r2SCAN run on alpha-Al2O3 (space group #167), Ga_Al-La_Al complex, q = 0 (remark: such values missed their lab check) finished: initial-state O 1s binding-energy shift from the perfect crystal (one atom 1.1 Å from the defect's centre) = -0.19 eV, initial-state O 1s binding-energy shift from the perfect crystal (one atom 2.0 Å from the defect's centre) = -0.37 eV, initial-state O 1s binding-energy shift from the perfect crystal (one atom 2.1 Å from the defect's centre) = -0.42 eV, initial-state O 1s binding-energy shift from the perfect crystal (one atom 2.4 Å from the defect's centre) = 0.19 eV, initial-state O 1s binding-energy shift from the perfect crystal (one atom 2.8 Å from the defect's centre) = -0.13 eV, initial-state O 1s binding-energy shift from the perfect crystal (one atom 2.9 Å from the defect's centre) = -0.47 eV